At the optB88-vdW//rev-vdW-DF2 level, the reaction ZrCp2Cl2* → ZrCp2Cl* + Cl* on Al-terminated D023-ZrAl3(110) (remark: the same calculation in rev-vdW-DF2 missed its lab check; the barrier may be too low, as DFT didn't follow the whole path) shows an ETS − EIS, with the adsorbed reactant as initial state of 0.43 eV and an ETS − E(gas-phase reactant) of -0.67 eV.
According to rev-vdW-DF2, the reaction Rh(hfac)(CO)2* → Rh(CO)2* + hfac* on Rh(111) precovered with 23.5 B per nm² (1.57 nm² cell, hfac: hexafluoroacetylacetonate) (remark: this method missed its lab check on clean surfaces' barriers; the surface itself rearranges; the layer has a lower arrangement that the search missed; the saddle has no imaginary mode on a rigid slab; the search may have missed a lower arrangement of the layer; DFT didn't follow the whole path; an earlier saddle may be higher) has an ETS − EIS, with the adsorbed reactant as initial state of 0.36 eV.
At the optB88-vdW//rev-vdW-DF2 level, the decomposition of adsorbed SiH3Cl to adsorbed SiH3 and adsorbed Cl on silicon-terminated C54 TiSi2(111) with 5.9 preadsorbed iodine atoms per square nanometer (supercell area of 1.36 nm²) (remark: the same calculation in rev-vdW-DF2 missed its lab check on clean surfaces' barriers; the layer has a lower arrangement that the search missed; the surface itself rearranges; the path may rise further; only an estimate, as no saddle converged) shows an ETS − EIS, with the adsorbed reactant as initial state of 0.74 eV and an ETS − E(gas-phase reactant) of 0.30 eV.
According to RPBE//rev-vdW-DF2, the reaction Ni(CH2CHCH2)(Cp)* → Ni(cyclo[CCHCHCHCH])(CH2CHCH2)* + H* on Al/Ni-terminated NiAl(110) precovered with 22.4 Ni per nm² (supercell area of 0.94 nm²) (remark: the surface itself rearranges; may include the slab's own magnetism; the program warned about an electronic state; an adsorbate's ring lies on the surface, and has nearly left its metal; an adsorbed state may be short-lived; the barrier may be too high, as the path starts above the reactants' lowest state; only an estimate, as no saddle converged) has an ETS − EIS, with the adsorbed reactant as initial state of 1.43 eV.